First-principles data

| Formula | Space group | Method | SOC-induced band gap narrowing (HSE06) [eV] |
|---|---|---|---|
| Cu6ZrWS8 | F-43m | HSE06 with spin-orbit coupling | 0.06 |